First-principles data

Task: estimate the r2SCAN result for CsRbBa2Hf2Ta2O12 (space group P-4m2).
Answer: magnetic moment 0.00 μB/atom

Task: estimate the r2SCAN result for the (0001) surface of Mg₂Sn₇Te₁₀ (space group P3̄m1).
Answer: surface energy σ 0.11 J/m²

Task: estimate the r²SCAN+rVV10 result for CaCuF₄ (space group I4/mcm).
Answer: shear modulus μ 39 GPa and Young's modulus E 103 GPa

Task: estimate the r²SCAN+rVV10 result for Sc₂Al₂Si₁₁C₁₁O₆ (space group P3m1).
Answer: density 3.36 g cm⁻³, energy relative to the most stable decomposition products 86 meV/atom and cohesive energy per atom 6.61 eV atom⁻¹